First-principles data

crystal & space group & case & theory & remark & result \\
\hline
Al5As4Sb & I-4m2 & - & DFT (LDA) & - & mean atomic volume 24 Å3/atom \\
Cs1 K1 Li4 Rb2 Te4 & No. 107 & - & optPBE-vdW & - & electron band mass 0.25 m_0 \\
F6 Pb1 Pt1 & No. 148 & fixed PdPbF$_{6}$ cell & DFT-PBEsol & without LO-TO splitting & ω$_{max}$(Γ) 581 cm^-1 \\
Ir1 W3 & No. 223 & - & optB88-vdW & - & enthalpy of formation 0.0 eV atom⁻¹ \\
C4 Nb3 Ta2 W1 & No. 6 & - & DFT-PBEsol & - & mean atomic volume 12 Å3/atom \\
La6IrO12 & R-3 & - & DFT-HSE06 & without LO-TO splitting & ω$_{max}$(Γ) 704 cm^-1 \\
ZrW3Ge2 & I4mm & - & DFT-PBEsol & - & near-Fermi-level density of states (DOS, window half-width ≈ 0.2 eV) 0.520 states/eV per atom; Voigt–Reuss–Hill shear modulus 29.10 GPa; VRH Young's modulus 82.16 GPa; elastic tensor component C$_{11}$ 145.7 GPa; elastic tensor component C$_{12}$ 142.7 GPa; elastic tensor component C$_{13}$ 143.5 GPa \\
W7Ag & C2/m & - & DFT-PBEsol & - & electrical resistivity at 300 K 19 micro-ohm cm \\
Al1 As4 B3 & No. 160 & - & DFT-HSE06 & - & calculated energy band gap 0.6 eV \\
Cr1 Ta4 & No. 166 & - & OFR2 & - & mean atomic volume 16 Å3/atom \\
AgCo7 & P4/mmm & - & r2SCAN+rVV10 & - & near-Fermi-level density of states (DOS, window half-width ≈ 0.2 eV) 0.710 states/eV per atom; spin polarisation near the Fermi level -66.50 %; largest on-site spin moment 1.964 μ_B \\
B1 Ga3 N1 P3 & No. 38 & - & DFT-PBEsol & - & Voigt–Reuss–Hill shear modulus 75.47 GPa; VRH Young's modulus 186.2 GPa; Poisson's ratio (Voigt–Reuss–Hill average) 0.234; Vickers hardness (empirical model) 11.40 GPa; aggregate compressional wave velocity V$_{P}$ 7.050 km s⁻¹; transverse sound velocity v$_{t}$ of the polycrystalline aggregate 4.155 km s⁻¹ \\